First-principles data

Compound, Space group, Method, Result
Mg₂SrP₂, No. 164, r2SCAN+rVV10, calculated energy band gap 1.8 eV
SmCsTe₂, No. 194, r2SCAN+rVV10, maximum M2 (longitudinal acoustic mode) 38.09 10⁻¹⁵ s³/kg; largest Brillouin scattering figure of merit n⁷p²/ρv 756 10⁻⁹ m² s/kg; pressure coefficient of the mean refractive index 32.12 10⁻³ per GPa; maximum stress-optic coefficient 5.98 per TPa